Q: What does ωB97M-V//ωB97X-D3(BJ) give for the reaction InCl3(NH3)(g) + e⁻ → InCl3⁺(g) + NH3(g) + 2e⁻ (remark: not checked against measurements)?
A: The thermochemical threshold energy at 0 K is 12.25 eV.

Q: What does r²SCAN-D4//ωB97X-D3(BJ) give for the gas-phase dissociative ionization e⁻ + CuCp(C2Me2) → Cu(C2Me2)⁺ + Cp + 2 e⁻ (C2Me2: 2-butyne) (remark: not checked against measurements)?
A: The thermochemical threshold energy at 0 K is 9.51 eV.

Task: estimate the r²SCAN-D4//ωB97X-D3(BJ) result for the gas-phase dissociative electron attachment e⁻ + As(NMe2)2 → As(NMe2)⁻ + NMe2 (remark: not checked against measurements).
Answer: thermochemical threshold energy at 0 K 1.36 eV

Q: What does r²SCAN-D4//ωB97X-D3(BJ) give for the appearance of O⁺ from gaseous HfOBr2 under electron impact (co-products: HfBr2 + 2 e⁻) (remark: not checked against measurements)?
A: The thermochemical threshold energy at 0 K is 21.20 eV.

Task: estimate the PBE0-D3(BJ)//ωB97X-D3(BJ) result for the gas-phase ion-pair formation e⁻ + InEtCl → InEt⁺ + Cl⁻ + e⁻ (remark: not checked against measurements).
Answer: thermochemical threshold energy at 0 K 6.28 eV

Task: estimate the PBE0-D3(BJ)//ωB97X-D3(BJ) result for the gas-phase dissociative ionization e⁻ + WCp(CO)(NO) → WCp(CO)⁺ + NO + 2 e⁻ (remark: not checked against measurements; a ground state's spin is unsure).
Answer: thermochemical threshold energy at 0 K 10.47 eV

Task: estimate the B2GP-PLYP-D3(BJ)//ωB97X-D3(BJ) result for the gas-phase dissociative electron attachment e⁻ + Al(MeCp) → Al + MeCp⁻ (remark: not checked against measurements).
Answer: thermochemical threshold energy at 0 K 2.27 eV

Q: What does r²SCAN-D4//ωB97X-D3(BJ) give for the gas-phase dissociative electron attachment e⁻ + AlH(NMe3) → AlH⁻ + NMe3 (remark: not checked against measurements)?
A: The thermochemical threshold energy at 0 K is 0.36 eV.

Task: estimate the r²SCAN-D4//ωB97X-D3(BJ) result for the gas-phase ion-pair formation e⁻ + Mo(iPrCp) → Mo⁺ + iPrCp⁻ + e⁻ (remark: not checked against measurements).
Answer: thermochemical threshold energy at 0 K 7.88 eV

Task: estimate the PBE0-D3(BJ)//ωB97X-D3(BJ) result for the gas-phase ion-pair formation e⁻ + Ni(OMe)2 → Ni(OMe)⁻ + OCH3⁺ (rearranged) + e⁻ (remark: not checked against measurements; a ground state's spin is unsure).
Answer: thermochemical threshold energy at 0 K 9.83 eV

Q: What does B2GP-PLYP-D3(BJ)//ωB97X-D3(BJ) give for the gas-phase ion-pair formation e⁻ + Si(NMe2)3(OiPr) → Si(NMe2)2(OiPr)⁺ + NMe2⁻ + e⁻ (remark: not checked against measurements)?
A: The thermochemical threshold energy at 0 K is 8.89 eV.

Task: estimate the r²SCAN-D4//ωB97X-D3(BJ) result for the gas-phase ion-pair formation e⁻ + YEtCl2 → YCl2⁻ + C2H5⁺ + e⁻ (remark: not checked against measurements).
Answer: thermochemical threshold energy at 0 K 9.73 eV